r2SCAN+rVV10 gives LaGdH2Cl4 in P-6m2 a nearest neighbours (Gd–H) of 2.26 Å, a nearest neighbours (La–H) of 2.26 Å, a nearest neighbours (Gd–Cl) of 2.84 Å and a nearest neighbours (La–Cl) of 2.90 Å.
r2SCAN meta-GGA gives triclinic LiTaTe3O12 in P1, No. 1 a nearest neighbours (Te–O) of 1.87 Å, a nearest neighbours (Ta–O) of 1.93 Å and a nearest neighbours (Li–O) of 1.96 Å.